Computed values

MgAgCl3 (P-31m), (10-10) surface, 11.4 Å film by hybrid DFT (HSE06) -> theoretical band gap Eg 4.51 eV
MoRh2 (Pnma), (001) surface, 8.2 Å film by HISS -> theoretical band gap Eg 0.00 eV; vs measured: bulk MoRh2 (ε, hexagonal, P63/mmc): band gap 0 eV (a metal, no gap)
Cu2Al3(11-20) surface (No. 164), t_film = 8.2 Å by HISS -> theoretical band gap Eg 0.00 eV
PtSe2Br2 (C2/m) by HSE06+D3 -> theoretical band gap Eg 1.29 eV
K2PbSn2Se4 (C2/m), (010) surface, 8.3 Å film by HISS+SOC -> theoretical band gap Eg 2.06 eV
KTl2Br3(010) surface (No. 71), t_film = 9.8 Å by hybrid DFT (HSE06) -> theoretical band gap Eg 4.05 eV
Li6TaNbO8 (No. 6) by DFT (LDA) -> theoretical band gap Eg 5.24 eV
InGa2BP4 (No. 6) by MVS -> theoretical band gap Eg 1.20 eV